## Pb₃Cd₅S₆Te₂ (#8), Se_S (site 2 of 6), 1-in-12 replacement
r2SCAN meta-GGA results
lattice constant a: 29.77 Å
lattice parameter b: 4.292 Å
c-axis lattice parameter: 7.307 Å
mean dopant-site bond length (CN = 4): 2.708 Å
relative change in volume per atom: 0.667 %

## Cs₂LiCoC₆N₆ (#225), V_C⁰, 32 atoms per supercell
DFT (PBEsol) results
total spin magnetic moment of the cell: 2 μB
max. atomic spin moment ms: 1.261 μB

## ScTiN (Pnma), neutral Ti vacancy, 24-atom cell, from the pure elements
HSE06 hybrid DFT results
remark: doubtful: it includes the strain energy of another functional's geometry
formation energy: 2.90 eV

## ordered Mg₀.₅Hg₀.₅Se (#122), (110) facet, d_slab = 8.5 Å
r2SCAN meta-GGA results
ionization potential (IP): 6.11 eV

## FeCoZn (#107)
HISS results
DOS near EF (about ±0.2 eV): 0.205 states/eV per atom
spin polarisation near the Fermi level: -1.32 %

## CsRbSb₂S₄ (#5)
DFT (PBEsol) results
incompressibility: 15 GPa

## MnPd2Ga (P4/mmm)
DFT (PBEsol) results
DOS near EF (about ±0.4 eV): 0.514 states/eV per atom
spin polarisation near the Fermi level: -59.70 %
max. atomic spin moment ms: 3.849 μB

## Lu₅Tl₃ (#193)
AM05 results
DOS near EF (about ±0.4 eV): 0.995 states/eV per atom

## tungsten diphosphide (WP₂) (#12), Ta_W, 1-in-12 replacement
HISS results
DOS near EF (about ±0.4 eV): 0.214 states/eV per atom

## TiSn4S9Se (Cm), sheet, 2 layers
r²SCAN+rVV10 results
cleavage energy: 0.29 J/m²

## ordered Hf₀.₅Ti₀.₅B₂ (#119)
r2SCAN meta-GGA results
calculated gap between the highest occupied and lowest unoccupied levels: 0.000 eV

## La2ZrRuAs2O2 (P-4m2)
r²SCAN+rVV10 results
calculated VBM–CBM gap: 0.00 eV

## tungstia (WO₃) (#221), Cu_W, Cu doping level: 12.5%
PBEsol+SOC results
remark: doubtful: the moment doesn't fit the electron count, so bands are partly filled on this k-mesh
total spin magnetic moment of the cell: 1.816 μB
max. atomic spin moment ms: 0.122 μB
maximum absolute local orbital moment: 0.005 μB

## C49 titanium disilicide (#63), V_Si⁰ (8-fold site), in the titanium-rich limit, using a cell of 30 atoms
r2SCAN meta-GGA results
formation energy: 0.46 eV

## anticotunnite dilithium oxide, As_O, 1-in-16 replacement
vdW-DF-cx results
total spin magnetic moment of the cell: 1 μB
max. atomic spin moment ms: 0.508 μB

## ScHf₃Pt₂ (#26), (110) facet, d_slab = 7.9 Å
r²SCAN+SOC results
electron work function: 3.33 eV

## Ti5Ru6As (Immm), (001) surface, 6.4 Å film
r²SCAN+D3(BJ) results
calculated VBM–CBM gap: 0.00 eV

## Cd₂Hg₂STe₃ (#25), Se_Te (site 1 of 3), 1-in-12 replacement
SCAN0 results
calculated largest energy gap near the Fermi level: 1.177 eV
calculated gap between the highest occupied and lowest unoccupied levels: 1.177 eV

## ZrAu₂ (#139), (100) facet, d_slab = 8.9 Å
HISS results
electron work function: 4.05 eV

## rock-salt columbium carbide, Bi_Nb, 1-in-16 replacement
PBEsol+DMFT results
largest persistent d-electron local moment in the paramagnet: 0.100 μB
largest equal-time local magnetic moment of any d shell: 1.656 μB

## Sr₂MgAu₃Ga₄ (#115), Mgᵢ⁰, 30-atom supercell, referenced to the pure elements
DFT (PBEsol) results
formation energy: 1.75 eV

## ordered VSe₀.₇₅S₁.₂₅ (#8)
HSE06+D3(BJ) results
remark: doubtful: it includes the strain energy of another functional's geometry
ΔHf: -0.99 eV/atom

## NaLi₂CrO₄ (#121)
PET-OMat-S (machine-learned potential) results
atomic volume: 11.8 A^3/atom

## Ir8Al (I4/mmm)
DFT (PBEsol) results
ΔHf: -0.11 eV/atom

## Ba3Sr3AgZn2 (P31m), Ga substituting for Zn, 1 in 6
PET-OMat-S (machine-learned potential) results
remark: doubtful: it relaxed to a cell whose proportions differ from the given one's by over 8%
substitution energy E_sub: -0.40 eV

## Y₂NiZn₇ (#115), Znᵢ⁰, 30 atoms per supercell
DFT (PBEsol) results
DOS near EF (about ±0.4 eV): 0.544 states/eV per atom

## ScRhAs (P-62m)
DFT (PBEsol) results
DOS near EF (about ±0.2 eV): 0.753 states/eV per atom
Hill-averaged shear modulus GH: 68.94 GPa
Young's modulus E in the Hill approximation: 181.2 GPa
single-crystal elastic constant C11: 254.0 GPa
single-crystal elastic constant C12: 98.72 GPa
single-crystal elastic constant C13: 133.0 GPa

## Ta3InB2 (P63/mmc), Hf substituting for Ta (3-fold site), 1 in 18
DFT-LDA results
DOS near EF (about ±0.4 eV): 0.299 states/eV per atom

## NiAl₅ (#123), (110) facet, d_slab = 3.9 Å
r2SCAN meta-GGA results
electron work function: 4.56 eV

## CrClBr₂ (#12), freestanding sheet, 2-layer
r²SCAN+rVV10 results
cleavage energy: 0.21 J/m²

## Cs₂ScCoBr₆ (#164)
r2SCAN meta-GGA results
max. atomic spin moment ms: 1.965 μB

## BeCd₂ZnTe₄ (#8)
r2SCAN meta-GGA results
electron effective mass m*: 0.13 m0